First-principles data

When interstitial hydrogen in amorphous indium gallium zinc oxide (In:Ga:Zn = 4:2:3) (charge state +1, H forms a hydroxyl on an O with one Zn (2.14 Å) and two In neighbours (2.16, 2.34 Å), nearest other O 2.02 Å from H) is calculated with r2SCAN (remark: a learned potential made the glass; this method's wavenumbers just missed their lab check), the harmonic O-H stretch wavenumber is 3620 cm-1, the O-H bond length is 0.972 Å and the Bader charge of H is 0.60 e.

When interstitial hydrogen in low-density amorphous InGaZnO₄ (5.53 g/cm³) (hydrogen forming a hydroxyl on oxygen bound to Zn, Ga and In at 2.09, 2.11 and 2.15 Å, closest other O 1.74 Å from H, charge state +1) is calculated with r2SCAN (remark: a learned potential made the glass; this method's wavenumbers just missed their lab check), the harmonic O-H stretch wavenumber is 3206 cm-1, the O-H bond length is 0.993 Å and the Bader charge of H is 0.63 e.

We ran r2SCAN on H_i in amorphous In₂O₃ (charge +1 (hydroxyl), O–In bond lengths 2.19, 2.31 and 2.47 Å, H to next O 2.05 Å) (remark: a learned potential made the glass; this method's wavenumbers just missed their lab check) and found that its harmonic O-H stretch wavenumber is 3585 cm-1, its O-H bond length is 0.974 Å and its Bader charge of H is 0.60 e.

When interstitial H in amorphous In-Ga-O with an In/Ga atomic ratio of 1/2 (q = +1, hydroxyl with O–Ga = 1.86 Å and O–In = 2.28 Å, next O at 2.23 Å from H) is calculated with r2SCAN (remark: a learned potential made the glass; this method's wavenumbers just missed their lab check), the harmonic O-H stretch wavenumber is 3602 cm-1, the O-H bond length is 0.973 Å and the Bader charge of H is 0.61 e.

When interstitial hydrogen in amorphous indium gallium zinc oxide (In:Ga:Zn = 1:1:4) (charge +1 (hydroxyl), O–Zn bond lengths 1.99, 2.04 and 2.14 Å, H to next O 1.9 Å) is calculated with r2SCAN (remark: a learned potential made the glass; this method's wavenumbers just missed their lab check), the harmonic O-H stretch wavenumber is 3359 cm-1, the O-H bond length is 0.984 Å and the Bader charge of H is 0.60 e.

When interstitial H in amorphous Ga-Zn-O with an Ga/Zn atomic ratio of 1/1 (q = +1, hydroxyl with O–Ga = 1.85 Å and O–Zn = 2.01 Å, next O at 1.57 Å from H) is calculated with r2SCAN (remark: a learned potential made the glass; this method's wavenumbers just missed their lab check), the harmonic O-H stretch wavenumber is 2877 cm-1, the O-H bond length is 1.007 Å and the Bader charge of H is 0.63 e.

We ran r2SCAN on interstitial hydrogen in amorphous indium gallium zinc oxide (In:Ga:Zn = 1:2:1) (charge state -1, H forms a hydroxyl on an O with one Ga (2.09 Å) and two In neighbours (2.13, 2.48 Å), nearest other O 1.92 Å from H) (remark: a learned potential made the glass; this method's wavenumbers just missed their lab check) and found that its harmonic O-H stretch wavenumber is 3725 cm-1, its O-H bond length is 0.964 Å and its Bader charge of H is 0.56 e.

We ran r2SCAN on interstitial H in amorphous In-Ga oxide (In:Ga = 1:5) (charge +1, as a hydroxyl whose O is bonded to Ga at 1.89 Å, Ga at 2.03 Å, with the next O 2.07 Å from H) (remark: a learned potential made the glass; this method's wavenumbers just missed their lab check) and found that its harmonic O-H stretch wavenumber is 3563 cm-1, its O-H bond length is 0.974 Å and its Bader charge of H is 0.59 e.

We ran r2SCAN on interstitial hydrogen in amorphous indium gallium zinc oxide (In:Ga:Zn = 3:1:2) (-1 charge state, OH with O bonded to In×2 (2.16/2.17 Å) and Zn (2.25 Å), d(H···O) = 1.88 Å to the next O) (remark: a learned potential made the glass; this method's wavenumbers just missed their lab check) and found that its harmonic O-H stretch wavenumber is 3439 cm-1, its O-H bond length is 0.981 Å and its Bader charge of H is 0.60 e.

We ran r2SCAN on interstitial H in amorphous In-Ga-Zn oxide (In:Ga:Zn = 3:1:1) (charge -1, as a hydroxyl whose O is bonded to Zn at 2.12 Å, Zn at 2.16 Å, In at 2.17 Å, with the next O 2.71 Å from H) (remark: a learned potential made the glass; this method's wavenumbers just missed their lab check) and found that its harmonic O-H stretch wavenumber is 3572 cm-1, its O-H bond length is 0.973 Å and its Bader charge of H is 0.54 e.